Computed values

## zirconium-doped HfO$_2$ in the polar Pca2_1 phase, Zr on 50% of cation sites, stress-free, one SQS (Hf$_{16}$Zr$_{16}$O$_{64}$), homogeneous switching, polar layers become spacers and spacers become polar
DFT (LDA) results
remark: not checked against measurements
energy offset of the reversed-polarization state from the starting state, without dopant migration: 0.1 meV per formula unit
spontaneous polarisation along c, taken as half the switched charge: 56.7 μC cm⁻²

## polar orthorhombic (Pca21) HfO$_2$ with B on 6.25% of the cation sites and compensating vacancies on 1.56% of the O sites, stress-free, one SQS (Hf$_{30}$B$_2$O$_{63}$), homogeneous switching, polar layers become spacers and spacers become polar
r2SCAN+rVV10 results
remark: not checked against measurements
energy offset of the reversed-polarization state from the starting state, without dopant migration: 79.9 meV per formula unit
spontaneous polarisation along c, taken as half the switched charge: 40.8 μC cm⁻²

## wurtzite-type AlN with chromium substituted on 41.7% of the cation sites, cell relaxed to zero stress, single Al$_{28}$Cr$_{20}$N$_{48}$ SQS, all units switched together via the layered hexagonal phase
DFT (LDA) results
remark: not checked against measurements; an electronic state is unsure; a structure has almost no gap, so the k-mesh may be too coarse; a structure wasn't relaxed in its final electronic state
energy offset of the reversed-polarization state from the starting state, without dopant migration: 9.8 meV per formula unit

## polar orthorhombic (Pca21) Hf0.5Zr0.5O2 with Mn on 3.12% of the cation sites and compensating vacancies on 1.56% of the O sites, stress-free, one quasi-random Zr16Hf15MnO63 cell, uniform polarization reversal with the polar and spacer layers swapping roles
r2SCAN+rVV10 results
remark: not checked against measurements
energy offset of the reversed-polarization state from the starting state, without dopant migration: 16.2 meV per formula unit
spontaneous polarisation along c, taken as half the switched charge: 50.9 μC cm⁻²

## polar orthorhombic (Pca21) Hf$_{0.5}$Zr$_{0.5}$O$_2$ with Al on 6.25% of the cation sites and compensating vacancies on 1.56% of the O sites, ε = +1% (biaxial), (111) film, Hf$_{15}$Zr$_{15}$Al$_2$O$_{63}$ SQS supercell, uniform P reversal, spacer and polar layers trading places
r2SCAN+rVV10 results
remark: not checked against measurements
energy offset of the reversed-polarization state from the starting state, without dopant migration: 25.3 meV per formula unit
spontaneous polarisation along c, taken as half the switched charge: 40.7 μC cm⁻²
spontaneous polarization in the film thickness direction: 23.4 μC cm⁻²

## polar orthorhombic (Pca21) HfO$_2$ with In on 6.25% of the cation sites and compensating vacancies on 1.56% of the O sites, stress-free, one SQS (Hf$_{30}$In$_2$O$_{63}$), homogeneous switching, polar layers become spacers and spacers become polar
r2SCAN+rVV10 results
remark: not checked against measurements
energy offset of the reversed-polarization state from the starting state, without dopant migration: 8.0 meV per formula unit
spontaneous polarisation along c, taken as half the switched charge: 50.1 μC cm⁻²

## cation-codoped polar orthorhombic HfO$_2$ containing La (6.25% of cation sites) and Nb (6.25% of cation sites), stress-free, one SQS (Hf$_{28}$La$_2$Nb$_2$O$_{64}$), homogeneous switching, polar layers become spacers and spacers become polar
r2SCAN+rVV10 results
remark: not checked against measurements
energy offset of the reversed-polarization state from the starting state, without dopant migration: -2.7 meV per formula unit
spontaneous polarisation along c, taken as half the switched charge: 52.6 μC cm⁻²

## cerium-doped Hf$_{0.5}$Zr$_{0.5}$O$_2$ in the polar Pca2_1 phase, Ce on 6.25% of cation sites, stress-free, one SQS (Hf$_{15}$Zr$_{15}$Ce$_2$O$_{64}$), homogeneous switching, polar layers become spacers and spacers become polar
DFT-PBEsol results
remark: not checked against measurements
energy offset of the reversed-polarization state from the starting state, without dopant migration: -0.3 meV per formula unit
spontaneous polarisation along c, taken as half the switched charge: 51.7 μC cm⁻²

## Hf$_{0.5}$Zr$_{0.5}$O$_2$:Sn (polar orthorhombic, Pca2_1) with Sn on 6.25% of cation sites and 1.56% of O sites vacant, the vacancies uncompensated, stress-free, one SQS (Hf$_{15}$Zr$_{15}$Sn$_2$O$_{63}$), homogeneous switching, polar layers become spacers and spacers become polar
DFT (LDA) results
remark: not checked against measurements
energy offset of the reversed-polarization state from the starting state, without dopant migration: 20.2 meV per formula unit
spontaneous polarisation along c, taken as half the switched charge: 53.5 μC cm⁻²

## polar orthorhombic (Pca21) ZrO$_2$ with Sr on 3.12% of the cation sites and compensating vacancies on 1.56% of the O sites, (001) epitaxial film, biaxial strain of +3%, alloy modelled by one Zr$_{31}$SrO$_{63}$ SQS, spatially uniform switching via a tetragonal structure
r2SCAN+rVV10 results
remark: not checked against measurements; the tetragonal structure is no minimum here, so the path may pass by others
energy offset of the reversed-polarization state from the starting state, without dopant migration: 15.8 meV per formula unit
spontaneous polarisation along c, taken as half the switched charge: 35.2 μC cm⁻²

## polar orthorhombic (Pca21) HfO$_2$ with Ba on 3.12% of the cation sites and compensating vacancies on 1.56% of the O sites, ε = -1% (biaxial), (111) film, Hf$_{31}$BaO$_{63}$ SQS supercell, uniform P reversal, spacer and polar layers trading places
DFT-PBEsol results
remark: not checked against measurements
energy offset of the reversed-polarization state from the starting state, without dopant migration: 34.8 meV per formula unit
spontaneous polarisation along c, taken as half the switched charge: 51.3 μC cm⁻²

## polar orthorhombic (Pca21) Hf$_{0.5}$Zr$_{0.5}$O$_2$ with Y on 6.25% of the cation sites and compensating vacancies on 1.56% of the O sites, (001) epitaxial film, biaxial strain of +1%, alloy modelled by one Hf$_{15}$Zr$_{15}$Y$_2$O$_{63}$ SQS, spatially uniform switching via a tetragonal structure
DFT-r2SCAN results
remark: not checked against measurements; the tetragonal structure is no minimum here, so the path may pass by others
energy offset of the reversed-polarization state from the starting state, without dopant migration: 15.4 meV per formula unit
spontaneous polarisation along c, taken as half the switched charge: 43.5 μC cm⁻²

## polar orthorhombic (Pca21) Hf$_{0.5}$Zr$_{0.5}$O$_2$ with La on 6.25% of the cation sites and compensating vacancies on 1.56% of the O sites, ε = 0% (biaxial), (001) film, Hf$_{15}$Zr$_{15}$La$_2$O$_{63}$ SQS supercell, uniform P reversal, spacer and polar layers trading places
DFT-r2SCAN results
remark: not checked against measurements
energy offset of the reversed-polarization state from the starting state, without dopant migration: 27.1 meV per formula unit
spontaneous polarisation along c, taken as half the switched charge: 43.3 μC cm⁻²

## polar orthorhombic (Pca21) HfO$_2$ with Ni on 9.38% of the cation sites and compensating vacancies on 4.69% of the O sites, zero external stress, single Hf$_{29}$Ni$_3$O$_{61}$ SQS cell, concerted ferroelectric switching via tetragonal geometry
DFT-PBEsol results
remark: not checked against measurements; an electronic state is unsure
energy offset of the reversed-polarization state from the starting state, without dopant migration: 23.7 meV per formula unit

## polar orthorhombic (Pca21) ZrO2 with Mo on 6.25% of the cation sites and compensating vacancies on 3.12% of the cation sites, stress-free, one quasi-random Zr29Mo2O64 cell, uniform polarization reversal with the polar and spacer layers swapping roles
DFT (LDA) results
remark: not checked against measurements
energy offset of the reversed-polarization state from the starting state, without dopant migration: 7.9 meV per formula unit
spontaneous polarisation along c, taken as half the switched charge: 59.6 μC cm⁻²

## tellurium-doped ZrO$_2$ in the polar Pca2_1 phase, Te on 3.12% of cation sites, stress-free, one SQS (Zr$_{31}$TeO$_{64}$), homogeneous switching, polar layers become spacers and spacers become polar
DFT-r2SCAN results
remark: not checked against measurements
energy offset of the reversed-polarization state from the starting state, without dopant migration: 0.0 meV per formula unit
spontaneous polarisation along c, taken as half the switched charge: 49.7 μC cm⁻²

## polar orthorhombic (Pca21) Hf$_{0.5}$Zr$_{0.5}$O$_2$ with Mg on 3.12% of the cation sites and compensating vacancies on 1.56% of the O sites, ε = +3% (biaxial), (111) film, Zr$_{16}$Hf$_{15}$MgO$_{63}$ SQS supercell, uniform P reversal, spacer and polar layers trading places
DFT-r2SCAN results
remark: not checked against measurements
energy offset of the reversed-polarization state from the starting state, without dopant migration: 7.0 meV per formula unit
spontaneous polarisation along c, taken as half the switched charge: 37.0 μC cm⁻²

## orthorhombic (oIII, Pca2_1) Hf$_{0.25}$Zr$_{0.75}$O$_2$ with 3.12% of its oxygen sites left vacant without charge compensation, stress-free, one SQS (Zr$_{24}$Hf$_8$O$_{62}$), homogeneous switching, polar layers become spacers and spacers become polar
DFT-PBEsol results
remark: not checked against measurements; an electronic state is unsure
energy offset of the reversed-polarization state from the starting state, without dopant migration: 12.9 meV per formula unit

## titanium-doped ZrO$_2$ in the polar Pca2_1 phase, Ti on 6.25% of cation sites, (001) epitaxial film, biaxial strain of +3%, alloy modelled by one Zr$_{30}$Ti$_2$O$_{64}$ SQS, spatially uniform switching via a tetragonal structure
DFT (LDA) results
remark: not checked against measurements; the tetragonal structure is no minimum here, so the path may pass by others
energy offset of the reversed-polarization state from the starting state, without dopant migration: 3.4 meV per formula unit
spontaneous polarisation along c, taken as half the switched charge: 42.8 μC cm⁻²

## polar orthorhombic (Pca21) HfO2 with Y on 6.25% of the cation sites and compensating vacancies on 1.56% of the O sites, stress-free, one quasi-random Hf30Y2O63 cell, uniform polarization reversal with the polar and spacer layers swapping roles
DFT-PBEsol results
remark: not checked against measurements
energy offset of the reversed-polarization state from the starting state, without dopant migration: 16.7 meV per formula unit
spontaneous polarisation along c, taken as half the switched charge: 49.2 μC cm⁻²

## silicon-doped HfO$_2$ in the polar Pca2_1 phase, Si on 6.25% of cation sites, ε = -1% (biaxial), (111) film, Hf$_{30}$Si$_2$O$_{64}$ SQS supercell, uniform P reversal, spacer and polar layers trading places
DFT-PBEsol results
remark: not checked against measurements
energy offset of the reversed-polarization state from the starting state, without dopant migration: 0.0 meV per formula unit
spontaneous polarisation along c, taken as half the switched charge: 39.3 μC cm⁻²

## cerium-doped HfO$_2$ in the polar Pca2_1 phase, Ce on 6.25% of cation sites, (001) epitaxial film, biaxial strain of +2%, alloy modelled by one Hf$_{30}$Ce$_2$O$_{64}$ SQS, spatially uniform switching via a tetragonal structure
DFT-PBEsol results
remark: not checked against measurements; the tetragonal structure is no minimum here, so the path may pass by others
energy offset of the reversed-polarization state from the starting state, without dopant migration: 2.9 meV per formula unit
spontaneous polarisation along c, taken as half the switched charge: 44.8 μC cm⁻²

## cation-codoped polar orthorhombic HfO$_2$ containing Lu (6.25% of cation sites) and Nb (6.25% of cation sites), stress-free, one SQS (Hf$_{28}$Lu$_2$Nb$_2$O$_{64}$), homogeneous switching, polar layers become spacers and spacers become polar
r2SCAN+rVV10 results
remark: not checked against measurements
energy offset of the reversed-polarization state from the starting state, without dopant migration: -1.0 meV per formula unit
spontaneous polarisation along c, taken as half the switched charge: 54.2 μC cm⁻²